DFT results

RPBE predicts that a single molybdenum adatom on Ru(0001) whose surface layer is a quarter Co (remark: the same calculation in r2SCAN+rVV10 missed its lab check on metal adatoms; the added element's arrangement is assumed) has an adsorption energy referenced to the isolated gas-phase atom (negative if bound) of -4.817 eV.